Compound & Symmetry & System & Method & Seebeck coefficient S at T = 900 K and doping concentration 1e+18 cm⁻³ [uV/K] & Seebeck coefficient S at T = 900 K and doping concentration 1e+19 cm⁻³ [uV/K] & Seebeck coefficient S at T = 900 K and doping concentration 1e+20 cm⁻³ [uV/K] & Seebeck coefficient S at T = 900 K and doping concentration 1e+21 cm⁻³ [uV/K] \\
\hline
BS$_2$ & P2$_1$/c & hole transport & r2SCAN + spin-orbit coupling & 773 & 575 & 376 & 174 \\
Sn$_2$OF$_2$ & C2/m & n-type conduction & HSE06 + spin-orbit coupling & -680 & -482 & -292 & -133 \\